DFT (r2SCAN) run on ordered LaTe0.75S0.25 in R-3m, #166 finished: V/N = 31.9 Å³/atom
hybrid DFT (HSE06) run on TaPd2(100) surface in Immm, #71, 7.1 Å film (remark: doubtful: it includes the strain energy of another functional's geometry) finished: surface energy σ = 2.31 J m⁻²
SevenNet-l3i5 (machine-learned potential) run on ZrPtZnIn in F-43m, #216 finished: second-order elastic constant C11 = 106.4 GPa, second-order elastic constant C12 = 110.8 GPa, second-order elastic constant C44 = 32.19 GPa
MACE-MPA-0 (machine-learned potential) run on LaB2C6 in P6/mmm, #191 finished: ΔEf = -0.25 eV per atom
N12 run on NbAgIn2 in P4/mmm, #123 finished: average DOS within approximately ±0.4 eV of the Fermi level = 0.413 states/eV per atom
DFT (r2SCAN) run on CoCu in R3m, #160, Au at the Cu position (Au_Cu) (site 4 of 4), 25% Au finished: average DOS within approximately ±0.4 eV of the Fermi level = 0.600 states/eV per atom, spin polarization around the Fermi energy = -54.84 %, total spin magnetic moment of the cell = 7.37 Bohr magnetons, largest atomic spin magnetic moment = 1.985 Bohr magnetons
DFT (r2SCAN) run on Sr3V2O8 (strontium orthovanadate) in R-3m, #166, Sc at the Sr position (Sc_Sr) (6-fold site), 1 in 12 finished: substitution energy = 1.75 eV
vdW-DF3-opt1 run on Zn6S3Se2Te in P3m1, #156 finished: calculated highest occupied to lowest unoccupied eigenvalue gap = 0.095 eV
HSEsol run on rutile-type ruthenia(110) surface, 15.8 Å film finished: average DOS within approximately ±0.2 eV of the Fermi level = 0.375 states/eV per atom
PET-OMat-S (machine-learned potential) run on Sc2CuGa2 in P4/mbm, #127 finished: ΔEf = -0.49 eV per atom
hybrid DFT (HSE06) run on Fr4RbBr5 in Immm, #71 finished: calculated energy gap = 4.98 eV
vdW-DF2 run on SrYAu2Zn2(11-20) surface in P-3m1, #164, 4.5 Å film finished: electron work function = 3.93 eV